* clean Si-Co-Si trilayer-terminated CoSi2(111), O atom (bonded to C and Si) of intact adsorbed Si(OEt)4, coverage = 0.91/nm2: RPBE ΔSCF on r2SCAN+rVV10 geometries (remark: not checked against measurements; the hole is probably overscreened in this small cell) core-level O 1s binding-energy shift (relative to O bonded to C and Si in gaseous Si(OEt)4, after adding the adsorbate-free surface's work function) 0.01 eV
* amorphous Al2O3 on an amorphous InGaZnO4 substrate, O atom (bonded to 1 H at 0.97 Å, 1 Ga at 1.86 Å and 1 Al at 2.06 Å; bonded to the added H; 0.7 Å into the amorphous InGaZnO4 from the interface) at an O vacancy with added 2 H (charge +4; 1.8 Å into the amorphous InGaZnO4 from the interface) in a stack: HSE06 ΔSCF (remark: atoms' shifts narrowly missed their lab check; one small model of the interface; includes a wider rearrangement of the stack; atoms move off their sites; the passivant doesn't stay bonded at the defect; the defect has rebonded away from its first site) change in the same atom's O 1s binding energy on introducing the defect 3.42 eV
* SiO2/Si(110), O atom (bonded to 2 Si at 1.61 to 1.67 Å with an angle of 137°; 3.3 Å from the defect's centre; 0.4 Å into the amorphous SiO2 from the interface) at a Si dangling bond (backed by three Si, a centre of the Pb family) (charge -1; 0.6 Å into the Si from the interface) in a stack: PBEsol ΔSCF on HSE06 geometries (remark: atoms' shifts narrowly missed their lab check; one small model of the interface) change in the same atom's O 1s binding energy on introducing the defect -0.49 eV, initial-state contribution to the O 1s core-level shift relative to the same atom without the defect -0.47 eV, ΔEB^final(O 1s), screening term only, vs. the same atom without the defect -0.02 eV
* anatase TiO2, (V_Ti + V_O) complex, charge -2, atom: O with 2 Ti at 1.79 to 1.80 Å, 2.4 Å from the defect: r2SCAN ΔSCF (remark: such values missed their lab check; HSE06 may give another structure) EB(O 1s) − EB(O 1s, perfect crystal) -0.77 eV, initial-state contribution to the O 1s core-level shift relative to the perfect crystal -0.73 eV, screening contribution to the O 1s binding-energy shift with respect to the pristine crystal -0.04 eV
* amorphous In-Ga-Zn oxide (In:Ga:Zn = 2:1:1), O atom (neighbours Ga at 1.98 Å (which has 4 O), In at 2.12 Å (5 O), Zn at 2.15 Å (5 O), In at 2.19 Å (6 O); 3.67 Å from the defect) at interstitial H (charge -1; as H on metal; nearest metals Ga at 1.8 Å, In at 2.0 Å, Zn at 2.5 Å, In at 3.1 Å and Ga at 3.2 Å): LAK ΔSCF on r2SCAN geometries (remark: not checked against measurements; a learned potential made the glass; usually not the lowest form at this charge; without the cell's charged background, about 0.2 eV higher per unit of positive charge) XPS chemical shift ΔEb of the O 1s level relative to its mean in the defect-free film -0.01 eV
* amorphous InGaZnO4 of low density (5.24 g/cm³), O atom (neighbours Ga at 1.82 Å (which has 4 O), Zn at 2.09 Å (5 O), In at 2.15 Å (4 O); 3.84 Å from the defect) at interstitial H (charge -1; as H on metal; nearest metals In at 1.9 Å, In at 2.1 Å, Ga at 3.1 Å, Zn at 3.3 Å and Zn at 3.5 Å): LAK ΔSCF on r2SCAN geometries (remark: not checked against measurements; a learned potential made the glass; usually not the lowest form at this charge; without the cell's charged background, about 0.2 eV higher per unit of positive charge) XPS chemical shift ΔEb of the O 1s level relative to its mean in the defect-free film -0.44 eV
* a-In–Ga–Zn–O with cation ratio In:Ga:Zn = 3:1:1, O atom (neighbours Ga at 1.89 Å (which has 4 O), Zn at 1.91 Å (5 O), In at 2.11 Å (5 O), In at 2.29 Å (5 O)), melt-quench model no. 4, without defects: LAK ΔSCF on r2SCAN geometries (remark: not checked against measurements; a learned potential made the glass) XPS chemical shift ΔEb of the O 1s level relative to its mean in the defect-free film 0.53 eV
* amorphous SiO2 with 4.1 Si-CH3 per nm², O atom (in O2; bonded to O, and to Si of the surface) of reacted O2 (turned into CH3O2 (with CH3 from the slab, on Si)), coverage 0.69 per nm²: HSE06 ΔSCF on r2SCAN+rVV10 geometries (remark: not checked against measurements; one small patch, and a learned potential made the glass; other products may be lower) O 1s core-level shift with respect to O bound to 2 H atoms in gaseous H2O -1.53 eV
* amorphous In-Zn oxide (In:Zn = 1:3), O atom (neighbours In at 2.04 Å (which has 4 O), Zn at 2.13 Å (5 O), Zn at 2.14 Å (5 O), Zn at 2.15 Å (4 O); 2.78 Å from the defect) at an O vacancy holding one H (charge +1; as H on metal; the missing O was bonded to 1 In and 3 Zn; nearest metals In at 1.9 Å, Zn at 2.0 Å, Zn at 2.0 Å, Zn at 2.3 Å and Zn at 3.4 Å): r2SCAN ΔSCF (remark: not checked against measurements; a learned potential made the glass; includes a lasting rearrangement of the glass; without the cell's charged background, about 0.2 eV higher per unit of positive charge) XPS chemical shift ΔEb of the O 1s level relative to its mean in the defect-free film 0.14 eV
* amorphous ZrO2 on amorphous Al2O3, O atom (bonded to 3 Al at 1.78 to 1.97 Å; 2.4 Å from the defect's centre; 1.6 Å into the amorphous Al2O3 from the interface) at an O vacancy (charge 0; 0.3 Å into the amorphous Al2O3 from the interface) in a stack: HSE06 ΔSCF (remark: atoms' shifts narrowly missed their lab check; one small model of the interface) change in the same atom's O 1s binding energy on introducing the defect 0.10 eV
* amorphous In-Ga mixed oxide with a molar In-to-Ga ratio of 3:1, O atom (neighbours In at 2.11 Å (which has 6 O), In at 2.12 Å (5 O), In at 2.25 Å (5 O), In at 2.26 Å (6 O)), melt-quench model no. 1, without defects: HSE06 ΔSCF on r2SCAN geometries (remark: not checked against measurements; a learned potential made the glass) XPS chemical shift ΔEb of the O 1s level relative to its mean in the defect-free film 0.20 eV
* O-covered Mo(110) (0.50 ML, threefold sites, 2×1), O atom (bonded to 3 Mo of the surface) of reacted N2O (split into N2 (on Mo) and O (on Mo)), coverage = 0.89/nm2: PBEsol ΔSCF on r2SCAN+rVV10 geometries (remark: not checked against measurements; other products may be lower) ΔEB(O 1s) relative to N-bonded O in N2O gas with the surface's pre-adsorption work function added -6.33 eV
* a-In–Ga–Zn–O with cation ratio In:Ga:Zn = 10:1:1, O atom (of a hydroxyl; neighbours In at 2.11 Å (which has 6 O), In at 2.14 Å (6 O); H at 0.983 Å; 0.98 Å from the defect) at interstitial H (charge -1; as a hydroxyl; nearest metals In at 2.6 Å, Ga at 2.7 Å, In at 2.7 Å, In at 3.1 Å and Zn at 3.2 Å): r2SCAN ΔSCF (remark: a learned potential made the glass; metals trap two of the electrons, and in HSE06 such forms are almost never as stable as charge +1; includes a lasting rearrangement of the glass; without the cell's charged background, about 0.2 eV higher per unit of positive charge) XPS chemical shift ΔEb of the O 1s level relative to its mean in the defect-free film 1.88 eV
* a-In–Ga–Zn–O with cation ratio In:Ga:Zn = 1:3:2, O atom (of a hydroxyl; neighbours Ga at 1.89 Å (which has 4 O), Zn at 2.10 Å (4 O); H at 0.970 Å; 0.97 Å from the defect) at interstitial H (charge +1; as a hydroxyl; nearest metals Ga at 2.3 Å, Zn at 2.4 Å, Ga at 3.3 Å, Zn at 3.3 Å and Zn at 3.4 Å): HSE06 ΔSCF on r2SCAN geometries (remark: a learned potential made the glass; without the cell's charged background, about 0.2 eV higher per unit of positive charge) XPS chemical shift ΔEb of the O 1s level relative to its mean in the defect-free film 1.82 eV
* alpha-alumina (space group R3̄c, No. 167), bismuth substituting for aluminum, charge -2, atom: O with 3 Al at 1.81 to 1.91 Å, 1 Bi at 2.15 Å and 1 O at 2.28 Å, 2.2 Å from the defect: HSE06 ΔSCF on r2SCAN geometries (remark: such values missed their lab check) EB(O 1s) − EB(O 1s, perfect crystal) -1.48 eV
* monoclinic HfO2 (space group P21/c, No. 14), point defect Pd_Hf, charge -2, atom: O with 1 Pd at 1.97 Å and 2 Hf at 1.99 to 2.12 Å, 2.0 Å from the defect: PBEsol ΔSCF on r2SCAN geometries (remark: such values missed their lab check) O 1s BE shift referenced to the same crystallographic site in the pristine host -0.48 eV, O 1s XPS chemical shift vs. the mean of all oxygen sites in the defect-free crystal -0.71 eV
* clean Si(100)-p(2×2) with buckled dimers, O atom (bonded to H and Si, and to Si of the surface) of intact adsorbed SiMe3(OH), coverage = 0.85/nm2: PBEsol ΔSCF on r2SCAN+rVV10 geometries (remark: not checked against measurements; at best metastable, as a reacted form is lower) core-level O 1s binding-energy shift (relative to O bonded to H and Si in gaseous SiMe3(OH)) 0.76 eV
* amorphous HfO2 on an amorphous In3GaZn2O8 substrate, O atom (bonded to 1 Zn at 2.05 Å and 3 In at 2.05 to 2.13 Å; 3.8 Å into the amorphous In3GaZn2O8 from the interface) in a stack: PBEsol ΔSCF on HSE06 geometries (remark: atoms' shifts narrowly missed their lab check; one small model of the interface) oxygen 1s binding energy minus its average over the interior of the amorphous In3GaZn2O8 layer -0.42 eV, initial-state component of the oxygen 1s chemical shift from the mean peak position inside the amorphous In3GaZn2O8 -0.40 eV, final-state part of the O 1s CLS (vs. a-In3GaZn2O8 interior mean) -0.02 eV
* Ga2O3 with an amorphous structure, O atom (neighbours Ga at 1.85 Å (which has 4 O), Ga at 1.86 Å (3 O), Ga at 1.95 Å (5 O); 2.91 Å from the defect) at an O vacancy holding one H (charge +1; as H on metal; the missing O was bonded to 3 Ga; nearest metals Ga at 1.7 Å, Ga at 2.5 Å, Ga at 2.6 Å, Ga at 3.6 Å and Ga at 3.6 Å): r2SCAN ΔSCF (remark: not checked against measurements; a learned potential made the glass; includes a lasting rearrangement of the glass; without the cell's charged background, about 0.2 eV higher per unit of positive charge) XPS chemical shift ΔEb of the O 1s level relative to its mean in the defect-free film 0.31 eV
* a-In–Ga–Zn–O with cation ratio In:Ga:Zn = 2:1:3, O atom (of a hydroxyl; neighbours Zn at 2.01 Å (which has 4 O), Zn at 2.02 Å (4 O), Zn at 2.04 Å (4 O); H at 0.979 Å; 0.98 Å from the defect) at interstitial H (charge +1; as a hydroxyl; nearest metals Zn at 2.5 Å, Zn at 2.5 Å, In at 2.7 Å, Zn at 2.7 Å and In at 3.0 Å): HSE06 ΔSCF on r2SCAN geometries (remark: a learned potential made the glass; without the cell's charged background, about 0.2 eV higher per unit of positive charge) XPS chemical shift ΔEb of the O 1s level relative to its mean in the defect-free film 2.27 eV
* amorphous Al2O3 on an amorphous SiO2 substrate, O atom (bonded to 1 Si at 1.60 Å and 1 Al at 1.71 Å with an angle of 119°; 3.6 Å from the defect's centre; 1.1 Å into the amorphous SiO2 from the interface) at interstitial H (charge -1; 1.5 Å into the amorphous Al2O3 from the interface) in a stack: HSE06 ΔSCF (remark: atoms' shifts narrowly missed their lab check; one small model of the interface) change in the same atom's O 1s binding energy on introducing the defect -0.61 eV
* amorphous In-Ga mixed oxide with a molar In-to-Ga ratio of 1:2, O atom (neighbours Ga at 1.96 Å (which has 5 O), In at 2.11 Å (6 O), In at 2.11 Å (6 O); 3.52 Å from the defect) at an O vacancy holding one H (charge -1; as H on metal; the missing O was bonded to 2 In and 1 Ga; nearest metals Ga at 1.5 Å, In at 2.0 Å, In at 2.4 Å, Ga at 3.0 Å and Ga at 3.4 Å): r2SCAN ΔSCF (remark: not checked against measurements; a learned potential made the glass; metals trap two of the electrons, and in HSE06 such forms are almost never as stable as charge +1; without the cell's charged background, about 0.2 eV higher per unit of positive charge) XPS chemical shift ΔEb of the O 1s level relative to its mean in the defect-free film -1.14 eV
* pristine NiAl(110), O atom (bonded to C, and to Al of the surface) of intact adsorbed HCOOH, coverage = 1.08/nm2: PBEsol ΔSCF on r2SCAN+rVV10 geometries (remark: not checked against measurements) ΔEB(O 1s) relative to C-bonded O in HCOOH gas with the surface's pre-adsorption work function added -3.35 eV
* a-In–Ga–Zn–O with cation ratio In:Ga:Zn = 2:1:2, O atom (of a hydroxyl; neighbours Zn at 2.09 Å (which has 4 O), In at 2.19 Å (6 O), In at 2.20 Å (6 O); H at 0.998 Å; 1.0 Å from the defect) at interstitial H (charge +1; as a hydroxyl; nearest metals In at 2.6 Å, Zn at 2.7 Å, In at 2.7 Å, In at 2.7 Å and In at 2.8 Å): r2SCAN ΔSCF (remark: a learned potential made the glass; without the cell's charged background, about 0.2 eV higher per unit of positive charge) XPS chemical shift ΔEb of the O 1s level relative to its mean in the defect-free film 1.10 eV
* amorphous In-Ga-Zn oxide (In:Ga:Zn = 3:1:2), O atom (neighbours Zn at 2.07 Å (which has 4 O), In at 2.15 Å (5 O), In at 2.20 Å (5 O), In at 2.25 Å (5 O); 3.34 Å from the defect) at an O vacancy (charge +2; the missing O was bonded to 3 In and 1 Zn; nearest metals Zn at 1.9 Å, In at 1.9 Å, In at 2.6 Å, In at 2.9 Å and In at 3.0 Å): HSE06 ΔSCF on r2SCAN geometries (remark: not checked against measurements; a learned potential made the glass; without the cell's charged background, about 0.2 eV higher per unit of positive charge) XPS chemical shift ΔEb of the O 1s level relative to its mean in the defect-free film 0.61 eV
* clean (010)-oriented NiSi surface (Pnma convention, b shorter than a and c), O atom (bonded to S, and to Si of the surface) of intact adsorbed SOCl2, coverage = 0.89/nm2: r2SCAN ΔSCF on r2SCAN+rVV10 geometries (remark: not checked against measurements; the thin slab distorts; the surface is metastable, as it has a lower form; at best metastable, as a reacted form is lower) ΔEB(O 1s) relative to S-bonded O in SOCl2 gas with the surface's pre-adsorption work function added -2.21 eV, ΔBE_initial(O 1s) vs. O bonded to S in SOCl2(g), with Φ of the adsorbate-free surface added 0.48 eV, core-hole screening part of the O 1s CLS relative to O bonded to S in an isolated SOCl2 molecule, with the pre-adsorption surface work function added to the binding energy -2.69 eV
* HfZrO4 (space group Pc, No. 7), point defect Al_Hf, polar orthorhombic phase, Hf and Zr in alternate (001) planes, charge -1, atom: O with 1 Hf at 2.01 Å and 2 Zr at 2.02 to 2.13 Å, 2.8 Å from the defect: HSE06 ΔSCF on r2SCAN geometries (remark: such values missed their lab check) O 1s BE shift referenced to the same crystallographic site in the pristine host -0.72 eV, O 1s XPS chemical shift vs. the mean of all oxygen sites in the defect-free crystal -0.47 eV
* hydroxylated (0001) surface of wurtzite ZnO with 5.6 bridging OH groups per nm², O atom (in C2H6GaO; bonded to H and Ga, and to Zn of the surface) of the adsorbed product of the step O-GaEt2* + H2O → O-GaEt(OH)* + C2H6 (earlier: GaEt3 binds at O-H and loses Et as C2H6), coverage = 0.92/nm2: PBEsol ΔSCF on r2SCAN+rVV10 geometries (remark: not checked against measurements; the slab has an unscreened polarization field; the product may have lower forms) O 1s core-level shift with respect to O bound to 2 H atoms in gaseous H2O -4.90 eV
* HfO2/nitrided-SiO2 gate stack on Si(001), O atom (bonded to 2 Si at 1.65 to 1.71 Å with an angle of 142°; 2.9 Å from the defect's centre; 1.2 Å into the amorphous SiO2 from the Si/SiO2 interface at the channel's upper face) at a Si dangling bond (backed by three Si) (charge 0; spin moment 1 μB; 1.1 Å into the Si from the Si/SiO2 interface at the channel's upper face) in a stack: r2SCAN ΔSCF on HSE06 geometries (remark: atoms' shifts narrowly missed their lab check; one small model of the interface; the mean of any spin-split line) shift in the oxygen 1s binding energy from its average in the interior of the amorphous SiO2 on the channel's upper face in the structure without the defect -0.71 eV
* A-La2O3, point defect Zn_La, charge -1, atom: O with 5 La at 2.42 to 2.81 Å, 3.5 Å from the defect: HSE06 ΔSCF on r2SCAN geometries (remark: such values missed their lab check) O 1s BE shift referenced to the same crystallographic site in the pristine host -0.36 eV, O 1s XPS chemical shift vs. the mean of all oxygen sites in the defect-free crystal -0.62 eV
* O(2×2)/Ru(0001) surface with hcp-site O at 1/4 ML coverage, O atom (bonded to 3 Ru of the surface) of reacted O3 (split into O (on Ru) and O2 (on Ru)), coverage = 0.99/nm2: RPBE ΔSCF on r2SCAN+rVV10 geometries (remark: not checked against measurements; other products may be lower) ΔBE(O 1s) relative to O-bonded O in O3 gas, after adding the adsorbate-free surface work function Φ -6.42 eV
* a-In–Ga–Zn–O with cation ratio In:Ga:Zn = 3:2:1, O atom (neighbours Ga at 2.00 Å (which has 6 O), Zn at 2.02 Å (4 O), In at 2.19 Å (5 O), In at 2.35 Å (5 O)), melt-quench model no. 2, without defects: LAK ΔSCF on r2SCAN geometries (remark: not checked against measurements; a learned potential made the glass) XPS chemical shift ΔEb of the O 1s level relative to its mean in the defect-free film -0.52 eV